DFT results

| Crystal | Symmetry | System | Method | Remark | Shortest K-O distance (among the unstrained crystal's neighbours, at the highest stress) [Å] | Longest K-O distance (among the unstrained crystal's neighbours, at the highest stress) [Å] | Shortest Ta-O distance (among the unstrained crystal's neighbours, at the highest stress) [Å] | Longest Ta-O distance (among the unstrained crystal's neighbours, at the highest stress) [Å] |
|---|---|---|---|---|---|---|---|---|
| KTaO₃ (potassium metatantalate) | Pm-3m, no. 221 | cubic perovskite, uniaxial tensile stress along [111], all other stress components zero | r²SCAN | run without spin, though a magnetic state lies lower at the highest stress; past the first instability in r2SCAN | 2.63 | 3.78 | 2.3 | 2.30 |